Computed values

* FeV5O12 [P1]: r2SCAN+U nearest neighbours (V–O) 1.64 Å, nearest neighbours (Fe–O) 2.02 Å
* Ce2SnO2 [I4/mmm]: DFT (r2SCAN) nearest neighbours (Ce–O) 2.32 Å, nearest neighbours (Ce–Sn) 3.57 Å